DFT results

We ran DFT (LDA) on In2TlRbI2Cl2 in P2/m (remark: doubtful) and found that its hole mass (harmonic mean over directions) is 0.337 m_e.
When Sc4CN in C2/m is calculated with DFT-r2SCAN, the lattice constant a is 10.98 Å, the lattice constant b is 3.276 Å and the lattice constant c is 5.664 Å.
We ran DFT-PBEsol on a neutral hydrogen monovacancy (V_H) (site 3 of 3) in beta-CaB2H8 in P4_2/m (44-atom simulation cell) and found that its mean outward shift of the defect site's first shell of neighbours is -0.060 Å and its largest shift of a host atom is 1.055 Å.
When a neutral Ge vacancy (site 3 of 5) in SnGe3 in C2 (36-atom cell) is calculated with DFT (LDA), the density of states within about 0.4 eV of the Fermi level is 0.220 states/eV per atom.
We ran SOGGA on substitutional tungsten on the vanadium site (W_V) (site 1 of 4) in V2O3F3 in P1 (substituted fraction x = 1/12) and found that its net spin moment of the cell is 7.001 μB and its largest spin moment on one atom is 0.941 μB.
When Mn3ScS4 in Pm-3m is calculated with PET-OMat-S (machine-learned potential) (remark: not the ground state), the formation energy is -0.89 eV per atom.
When Ni2As in Fm-3m is calculated with DFT-PBEsol, the formation energy is -0.23 eV per atom.
We ran DFT-r2SCAN on Hg substituting for Al (site 3 of 3) in RuAl6 in Cmcm (1 in 24) and found that its lattice constant a is 7.527 Å, its lattice constant b is 6.573 Å, its lattice constant c is 8.920 Å, its mean distance from the doped site to its 11 nearest neighbours is 2.895 Å and its change in volume per atom is 1.546 %.
We ran DFT-r2SCAN on substitutional vanadium on the manganese site (next to 4 Co and 4 Mn) in AlCoMn2 in F-43m (substituted fraction x = 1/16) (remark: doubtful) and found that its calculated gap between filled and empty levels is 0.000 eV.
When the (101) surface plane of InCu2Lu2 in P4/mbm (film 9.8 angstroms in thickness) is calculated with DFT-PBEsol (remark: doubtful), the density of states within about 0.2 eV of the Fermi level is 0.692 states/eV per atom.
We ran HISS+SOC on CoRuLaB2 in I-4m2 and found that its density of states within about 0.2 eV of the Fermi level is 0.136 states/eV per atom.
When a neutral cadmium monovacancy (V_Cd) (site 1 of 2) in SnCd4S5 in I4/mmm (50-atom simulation cell, with respect to the elemental phases) is calculated with r2SCAN+D3(BJ)-ATM, the formation energy is 0.69 eV.
When substitutional manganese on the aluminum site (Mn_Al) (site 2 of 3) in Al3Ga4N7 in Cm (doped with 16.7% manganese) is calculated with DFT-HSE06, the calculated widest gap near the Fermi level is 1.362 eV, the calculated gap between filled and empty levels is 1.362 eV, the net spin moment of the cell is 4 μB and the largest spin moment on one atom is 3.421 μB.
When the (010) surface plane of CuGe2P3 in Cc (film 5.7 angstroms in thickness) is calculated with DFT-r2SCAN, the surface energy is 0.94 J/m².
When substitutional gallium on the palladium site (Ga_Pd) in orthorhombic palladium monosilicide (substituted fraction x = 1/16) is calculated with HISS, the density of states within about 0.4 eV of the Fermi level is 0.240 states/eV per atom.
When the (11-20) surface plane of ordered Hf0.5Zr0.5B2 in P6/mmm (film 4.7 angstroms in thickness) is calculated with DFT-HSE06 (remark: doubtful: it includes the strain energy of another functional's geometry), the surface energy is 3.71 J/m².